First-principles data

1. Ti2Fe2RhIrAl2 (P-4m2), (101) surface, ending in 2 Ti over RhIr: DFT-r2SCAN work function 3.4 eV